Calculated properties

ωB97X-D3(BJ) gives the product adduct in the gas-phase ligand-exchange reaction of Nb(CH3)3F2 with Al(CH3)3 to give Nb(CH3)4F and Al(CH3)2F (singlet) a Nb-F distance (bond that the reaction breaks) of 2.14 Å, a Nb-F Mayer bond order (bond that the reaction breaks) of 0.32, a Al-C distance (bond that the reaction breaks) of 4.48 Å, a Al-C Mayer bond order (bond that the reaction breaks) of 0.00, a Nb-C distance (bond that the reaction forms) of 2.16 Å and a Nb-C Mayer bond order (bond that the reaction forms) of 1.14.
ωB97X-D3(BJ) gives the gas-phase TS for protolytic formation of NbBrF4 from NbF5 and HBr with release of HF (singlet path) a Nb-F distance (breaking bond) of 2.06 Å, a Nb-F Mayer bond order (breaking bond) of 0.51, a H-Br distance (breaking bond) of 1.64 Å, a H-Br Mayer bond order (breaking bond) of 0.56, a Nb-Br distance (forming bond) of 2.74 Å and a Nb-Br Mayer bond order (forming bond) of 0.58.